formula & case & theory & remark & ΔG(separated reactants → product complex) at 25 °C [kJ mol⁻¹] \\
\hline
aqueous-phase scission of the germanium–tin bond in Ge(OH)$_{3}$-SnH$_{3}$ (a molecular model for GeSn) by the OH⁻ ion & microsolvated by 3 extra waters, 1 mol/L etchant, associative route & ωB97M-V/C-PCM//B3LYP-D4 & this method missed its lab check & 10.5 \\
aqueous cleavage of the Ti-N bond of Ti(OH)3-NHTi(OH)3 (a cluster model of the oxidised surface of a nitride of Ti) by HF2⁻ with NH4⁺ & 3 additional explicit water molecules, 1 M preassociated etchant, incoming ligand binds to the metal first & ωB97M-V/C-PCM//B3LYP-D4 & this method missed its lab check; includes the metal's uptake of water; the metal may hold too few waters; forms with a further bridge, which can be much lower, were left out & -118.4 \\
the aqueous cleavage of the Si-Si bond of SiH2(OH)-SiH3 (a cluster model of silicon) by HF2⁻ & 3 further explicit waters, etchant at 1 mol/L, associative path & PBE0-D3(BJ)/SMD//B3LYP-D4 & this method missed its lab check & -81.3 \\
the aqueous cleavage of the Si-O bond of Si(OH)2F-OSi(OH)3 (a cluster model of SiO2) by HF with acetic acid & 3 further explicit waters, etchant at 1 mol/L, its parts already together, associative path & ωB97M-V/C-PCM//B3LYP-D4 & this method missed its lab check & 6.1 \\
aqueous-phase scission of the hafnium–oxygen bond in Hf(OH)$_{3}$-OHf(OH)$_{3}$ (a molecular model for HfO$_{2}$) by the HF$_{2}$⁻ ion & no further explicit waters, etchant at 1 mol/L, a path on which the metal first binds the new group & PBE0-D3(BJ)/SMD//B3LYP-D4 & this method missed its lab check; includes the metal's uptake of water; the metal may hold too few waters; with so few waters the separated reactants lie too high, so the etchant seems too reactive; forms with a further bridge, which can be much lower, were left out & -62.2 \\
cleavage of the Ti–O bond by HCl in water for the Ti(OH)$_{2}$F-OTi(OH)$_{3}$ cluster model of TiO$_{2}$ & 3 additional explicit water molecules, 1 M preassociated etchant, incoming ligand binds to the metal first & ωB97M-V/SMD//B3LYP-D4 & this method missed its lab check; includes the metal's uptake of water; the metal may hold too few waters; forms with a further bridge, which can be much lower, were left out & 3.3 \\
wet-etch step in which aqueous F⁻ breaks the Si-Sn bond of the SiGeSn cluster model SiH$_{3}$-SnH$_{3}$ & microsolvated by 3 extra waters, 1 mol/L etchant, associative route & r2SCAN-D4/SMD//B3LYP-D4 & this method missed its lab check & -6.5 \\
the aqueous cleavage of the Si-O bond of SiF3-OSiH3 (a cluster model of SiO2) by water (helped by H3PO4) & 3 further explicit waters, etchant at 1 mol/L, associative path & r2SCAN-D4/SMD//B3LYP-D4 & this method missed its lab check & 22.8 \\